Calculated properties

bare Mo(110), reaction C3H7Si* → C3H7* + Si* at a full inhibitor layer of trichloro(propyl)silane (bound by Si(nPr)Cl3 → SiC3H7* + 3 Cl*; 2.0 per nm²), 1.54 nm² cell | transition-state theory on rev-vdW-DF2//r²SCAN+rVV10 (remark: r2SCAN+rVV10 missed its lab check on layers' densities and losses; other bonds change too; the products may lie far above their lowest places) | common logarithm of the rate coefficient for the reverse process (per second) at 250 °C 9.0
gas-phase DEA reaction CClI + e⁻ → CI + Cl⁻ | PBE0-D3(BJ)//ωB97X-D3(BJ) (remark: not checked against measurements) | thermochemical threshold at 0 K -0.07 eV
conversion of Al(CH₃CH(CH₂)CH₃)2* and TiBr₄* to Al(CH₃CH(CH₂)CH₃)2Br* and TiBr₃* on aluminum-terminated γ-TiAl(110) | optB88-vdW//rev-vdW-DF2 (remark: the same calculation in rev-vdW-DF2 missed its lab check; the program warned about an electronic state; close to its periodic image, so may depend on the cell's size; a lower minimum lies just before the saddle) | E_TS − E_IS, with the reactants adsorbed separately as the initial state 0.21 eV
amorphous SiO2 with 4.1 OH per nm², carrying the product of O-H* + Mo(PhEt)2 → O-Mo(PhEt)(PhEt·H)*, reaction Mo(PhEt)(PhEt·H)* + H2 → Mo(PhEt·H)(H2)* + PhEt (with the co-reactant's H-H bond parted), 1.45 nm² cell | r²SCAN+rVV10 (remark: a structure isn't fully relaxed; one patch of a glass that a learned potential made; the precursor's own reaction is doubtful; the slab has a lower form) | length of the new Mo-H bond in the product 1.79 angstrom
amorphous InGaZnO4 (cooled at 3 K/ps), Zn atom (bonded to 5 O; 2.51 Å from the defect) at an O vacancy holding two H (charge +2; as one H on metal and a hydroxyl; the missing O was bonded to 1 In, 1 Ga and 1 Zn; nearest metals In at 2.0 Å, Ga at 2.0 Å, Zn at 2.5 Å, Zn at 2.9 Å and Ga at 2.9 Å) | r2SCAN meta-GGA (remark: not checked against measurements; a learned potential made the glass; without the cell's charged background, about 0.2 eV higher per unit of positive charge; with the core hole its sign may differ) | initial-state Zn 1s core-level shift (CLS) from the mean Zn binding energy in the defect-free film -0.16 eV | initial-state ΔBE(Zn 1s) vs. the same atom without the defect -0.25 eV
amorphous HfO₂ with 6.7 OH per 100 Å² of surface, tetrakis(tert-butoxo)hafnium adsorbed on a full inhibitor layer of butanethiol (bound by BuSH + OH* → C4H9S* + H2O; 3.3 per nm²), less one molecule per cell,, 1.19 nm² cell | transition-state theory on rev-vdW-DF2//r²SCAN+rVV10 (remark: not checked against measurements; crowded by its periodic images; one patch of a glass that a learned potential made; with estimated vibrations) | decadic logarithm of the molecular desorption rate constant in s⁻¹ at 150 °C 12.0
single adsorbed Ru atom at a B step on Ru(0001) with a triangular microfacet and an ordered In in every third edge site | transition-state theory on r²SCAN+rVV10 with PBEsol's prefactor (remark: this method missed its lab check on barriers; the adatom is metastable, as it's lower once it enters or rearranges the surface; functionals disagree on its spin; the slab's magnetism may be an artefact; the added element's arrangement is assumed) | rate constant k(25 °C) per path for descent of the step by hopping 0.048 s⁻¹ | rate constant k(100 °C) per path for descent of the step by hopping 28 s⁻¹ | rate constant k(250 °C) per path for descent of the step by hopping 40000 s⁻¹ | rate constant k(400 °C) per path for descent of the step by hopping 2.3e+06 s⁻¹
gas-phase dissociative ionization e⁻ + HfI(NMe2)2 → HfI(NMe2) + NMe2⁺ + 2 e⁻ | PBE0-D3(BJ)//ωB97X-D3(BJ) (remark: not checked against measurements; a ground state's spin is unsure; the ion is taken intact, though it has a lower isomer) | thermochemical threshold at 0 K 12.66 eV
single Mo adatom on Ir(111) covered by one pseudomorphic Pt layer | DFT (PBEsol) (remark: not checked against measurements; functionals disagree on its spin; the added element's arrangement is assumed) | hopping barrier along the easiest diffusion direction 0.219 eV
adlayer of Cp on Si-terminated hexagonal MoSi2(10-11), 1.78 nm² cell | rev-vdW-DF2 | WF at 0.6 per nm² 4.52 eV | mean atoms-in-molecules (Bader) net charge per adsorbate at 0.6 per square nanometre -0.58 e | WF at 1.7 per nm² 3.92 eV | mean atoms-in-molecules (Bader) net charge per adsorbate at 1.7 per square nanometre -1.26 e
Si(100)-(2×1) with H-Si-Si-H surface dimers (one H per dimer atom), tricarbonyl(trimethylenemethane)ruthenium adsorbed, 1.18 nm² cell | r²SCAN+rVV10 | shortest distance from the molecule's C to the surface's H 2.86 angstrom
gaseous SeCl(SMe), name: chloro(methanethiolato)selenium | ωB97X-D3(BJ) | net Hirshfeld charge on the Se atom 0.10 e | net Hirshfeld charge on the Cl atom -0.13 e | Hirshfeld charge on the methanethiolato ligand 0.03 e
amorphous indium-zinc oxide (1:5 In:Zn), Zn atom (bonded to 5 O; 3.82 Å from the defect) at interstitial H (charge +1; as a hydroxyl; nearest metals Zn at 2.3 Å, Zn at 2.4 Å, Zn at 2.4 Å, Zn at 2.5 Å and Zn at 2.9 Å) | r2SCAN meta-GGA (remark: such values missed their lab check; a learned potential made the glass; includes a lasting rearrangement of the glass; the sign means little, as η is near 1) | ⁶⁷Zn NQCC (C_Q) 16.2 MHz | EFG asymmetry parameter η 0.95
surface reaction cyclo[CH(O)CHCHCHCH](ads) → cyclo[CCH(O)CHCHCH](ads) + H(ads) on Rh(211) | optB88-vdW//rev-vdW-DF2 (remark: not checked against measurements) | surface reaction energy ΔE, each adsorbate in its own cell 0.14 eV
gas-phase dissociation SiF3(OSiMe3) → SiF3 + OSiMe3 | PBE0-D3(BJ)//ωB97X-D3(BJ) (remark: not checked against measurements) | energy required to break the bond at T = 0 K 6.01 eV
GaN, (O_N + Fᵢ) complex, charge +1, spin 1/2, about C1 symmetry, nucleus: O with 4 Ga at 1.94 to 2.14 Å, part of the defect, 3.91 Å from the atom with the most spin | HSE06 hybrid DFT (remark: this charge is never the stable one) | ¹⁷O Fermi contact term 0.33 MHz | A_dip(¹⁷O) (A∥ = A_iso + 2A_dip) -0.37 MHz | C_Q(¹⁷O) -2.35 MHz | EFG asymmetry parameter η 0.87 | integrated spin magnetization in the atom's Voronoi volume 0.001 electrons | local p-channel spin population (PAW-sphere projection) 0.001 electrons